Computed values

At the r2SCAN+U level, Ga2 Mn3 O8 in C2/m, No. 12 shows a bulk over shear modulus of 1.89, a longitudinal sound speed of 6.40 km/s, a transverse sound speed of 3.56 km/s, a mean sound speed of 3.97 km/s, a Debye temperature of 534 K and a minimum lattice thermal conductivity of 1.5 W/(m K).
At the r2SCAN meta-GGA level, alpha-PrB₃O₆ shows a bulk over shear modulus of 2.25, a longitudinal sound speed of 7.02 km/s, a transverse sound speed of 3.71 km/s, a mean sound speed of 4.15 km/s, a Debye temperature of 567 K and a minimum lattice thermal conductivity of 1.7 W/(m K).
At the r2SCAN meta-GGA level, Co3 Ir1 La2 P4 in P-4m2, No. 115 (remark: metallic, and in good metals electrons carry most of the heat) shows a bulk over shear modulus of 1.79, a longitudinal sound speed of 5.66 km/s, a transverse sound speed of 3.20 km/s, a mean sound speed of 3.56 km/s, a Debye temperature of 425 K and a minimum lattice thermal conductivity of 1.1 W/(m K).
According to r2SCAN+U, brownmillerite Ca₂MnAlO₅ has a bulk over shear modulus of 2.11, a longitudinal sound speed of 7.77 km/s, a transverse sound speed of 4.19 km/s, a mean sound speed of 4.68 km/s, a Debye temperature of 609 K and a minimum lattice thermal conductivity of 1.7 W/(m K).
At the r2SCAN meta-GGA level, Bi1 Mg2 Pd4 Sn1 in R-3m, No. 166 (remark: metallic, and in good metals electrons carry most of the heat) shows a bulk over shear modulus of 3.71, a longitudinal sound speed of 3.95 km/s, a transverse sound speed of 1.76 km/s, a mean sound speed of 1.99 km/s, a Debye temperature of 227 K and a minimum lattice thermal conductivity of 0.62 W/(m K).
At the r2SCAN+rVV10 level, C₄H₆N₂O₆ in P-1, No. 2 shows a bulk over shear modulus of 2.33, a longitudinal sound speed of 4.14 km/s, a transverse sound speed of 2.16 km/s, a mean sound speed of 2.42 km/s, a Debye temperature of 351 K and a minimum lattice thermal conductivity of 1.1 W/(m K).
At the r2SCAN meta-GGA level, Co1 Ir1 Ni2 in I-4m2, No. 119 (remark: metallic, and in good metals electrons carry most of the heat) shows a bulk over shear modulus of 2.20, a longitudinal sound speed of 5.44 km/s, a transverse sound speed of 2.89 km/s, a mean sound speed of 3.23 km/s, a Debye temperature of 423 K and a minimum lattice thermal conductivity of 1.2 W/(m K).
At the r2SCAN+rVV10 level, P1 Se3 Te4 Y8 in R-3m, No. 166 (remark: metallic, and in good metals electrons carry most of the heat) shows a bulk over shear modulus of 1.82, a longitudinal sound speed of 4.68 km/s, a transverse sound speed of 2.64 km/s, a mean sound speed of 2.93 km/s, a Debye temperature of 294 K and a minimum lattice thermal conductivity of 0.63 W/(m K).
According to r2SCAN meta-GGA, Ti2Pd2Cu3 in C2/m (remark: metallic, and in good metals electrons carry most of the heat) has a bulk over shear modulus of 3.22, a longitudinal sound speed of 5.25 km/s, a transverse sound speed of 2.46 km/s, a mean sound speed of 2.77 km/s, a Debye temperature of 344 K and a minimum lattice thermal conductivity of 0.98 W/(m K).
At the r2SCAN meta-GGA level, Pd3Ag4Bi in I4/mmm (remark: metallic, and in good metals electrons carry most of the heat) shows a bulk over shear modulus of 4.38, a longitudinal sound speed of 3.59 km/s, a transverse sound speed of 1.50 km/s, a mean sound speed of 1.70 km/s, a Debye temperature of 195 K and a minimum lattice thermal conductivity of 0.54 W/(m K).
According to r2SCAN meta-GGA, B3 Ca5 N6 in Im-3m, No. 229 (remark: metallic, and in good metals electrons carry most of the heat) has a bulk over shear modulus of 2.13, a longitudinal sound speed of 7.64 km/s, a transverse sound speed of 4.10 km/s, a mean sound speed of 4.58 km/s, a Debye temperature of 564 K and a minimum lattice thermal conductivity of 1.5 W/(m K).
At the r2SCAN meta-GGA level, Au3 N2 Sc7 in Cmmm, No. 65 (remark: metallic, and in good metals electrons carry most of the heat) shows a bulk over shear modulus of 1.95, a longitudinal sound speed of 5.26 km/s, a transverse sound speed of 2.90 km/s, a mean sound speed of 3.23 km/s, a Debye temperature of 374 K and a minimum lattice thermal conductivity of 0.93 W/(m K).
At the r2SCAN meta-GGA level, In2 Rh3 Se2 in R-3m, No. 166 (remark: metallic, and in good metals electrons carry most of the heat) shows a bulk over shear modulus of 2.09, a longitudinal sound speed of 4.44 km/s, a transverse sound speed of 2.40 km/s, a mean sound speed of 2.68 km/s, a Debye temperature of 300 K and a minimum lattice thermal conductivity of 0.73 W/(m K).
According to r2SCAN meta-GGA, Mg1 Y1 Zn11 in C2/m, No. 12 (remark: metallic, and in good metals electrons carry most of the heat) has a bulk over shear modulus of 1.52, a longitudinal sound speed of 4.85 km/s, a transverse sound speed of 2.87 km/s, a mean sound speed of 3.18 km/s, a Debye temperature of 378 K and a minimum lattice thermal conductivity of 0.94 W/(m K).
According to r2SCAN meta-GGA, Al4 Ca2 Pt3 Zn1 in P-4m2, No. 115 (remark: metallic, and in good metals electrons carry most of the heat) has a bulk over shear modulus of 3.84, a longitudinal sound speed of 4.29 km/s, a transverse sound speed of 1.89 km/s, a mean sound speed of 2.13 km/s, a Debye temperature of 239 K and a minimum lattice thermal conductivity of 0.64 W/(m K).
According to r2SCAN meta-GGA, Ba2 Mg1 O6 Ta1 in Fm-3m, No. 225 (remark: metallic, and in good metals electrons carry most of the heat) has a bulk over shear modulus of 1.89, a longitudinal sound speed of 5.60 km/s, a transverse sound speed of 3.12 km/s, a mean sound speed of 3.47 km/s, a Debye temperature of 431 K and a minimum lattice thermal conductivity of 1.1 W/(m K).
At the r2SCAN+U+rVV10 level, F12 Ni1 Rh2 in P-1, No. 2 shows a bulk over shear modulus of 1.56, a longitudinal sound speed of 3.56 km/s, a transverse sound speed of 2.09 km/s, a mean sound speed of 2.32 km/s, a Debye temperature of 301 K and a minimum lattice thermal conductivity of 0.82 W/(m K).
According to r2SCAN meta-GGA, Gd10 O3 Si8 in P6/mmm, No. 191 (remark: metallic, and in good metals electrons carry most of the heat) has a bulk over shear modulus of 1.53, a longitudinal sound speed of 5.04 km/s, a transverse sound speed of 2.98 km/s, a mean sound speed of 3.30 km/s, a Debye temperature of 361 K and a minimum lattice thermal conductivity of 0.82 W/(m K).
At the r2SCAN meta-GGA level, Sc2MgCu2 in P4/mbm (remark: metallic, and in good metals electrons carry most of the heat) shows a bulk over shear modulus of 3.65, a longitudinal sound speed of 4.96 km/s, a transverse sound speed of 2.22 km/s, a mean sound speed of 2.50 km/s, a Debye temperature of 283 K and a minimum lattice thermal conductivity of 0.76 W/(m K).
At the r2SCAN meta-GGA level, BaLa2O4 in Pnma shows a bulk over shear modulus of 2.08, a longitudinal sound speed of 4.77 km/s, a transverse sound speed of 2.58 km/s, a mean sound speed of 2.88 km/s, a Debye temperature of 328 K and a minimum lattice thermal conductivity of 0.81 W/(m K).
According to r2SCAN meta-GGA, Ag4 Mg5 Sc1 in P4/mmm, No. 123 (remark: metallic, and in good metals electrons carry most of the heat) has a bulk over shear modulus of 2.40, a longitudinal sound speed of 4.39 km/s, a transverse sound speed of 2.27 km/s, a mean sound speed of 2.54 km/s, a Debye temperature of 283 K and a minimum lattice thermal conductivity of 0.69 W/(m K).
According to r2SCAN meta-GGA, Ge1 Hf1 Pt1 in Pnma, No. 62 (remark: metallic, and in good metals electrons carry most of the heat) has a bulk over shear modulus of 2.18, a longitudinal sound speed of 4.56 km/s, a transverse sound speed of 2.43 km/s, a mean sound speed of 2.72 km/s, a Debye temperature of 316 K and a minimum lattice thermal conductivity of 0.80 W/(m K).
At the r2SCAN meta-GGA level, C1 Ca2 F2 N2 in P-3m1, No. 164 shows a bulk over shear modulus of 4.07, a longitudinal sound speed of 6.36 km/s, a transverse sound speed of 2.73 km/s, a mean sound speed of 3.09 km/s, a Debye temperature of 380 K and a minimum lattice thermal conductivity of 1.1 W/(m K).
According to r2SCAN meta-GGA, Ca1 K1 O9 P3 in P-6c2, No. 188 has a bulk over shear modulus of 2.13, a longitudinal sound speed of 5.55 km/s, a transverse sound speed of 2.98 km/s, a mean sound speed of 3.33 km/s, a Debye temperature of 403 K and a minimum lattice thermal conductivity of 1.1 W/(m K).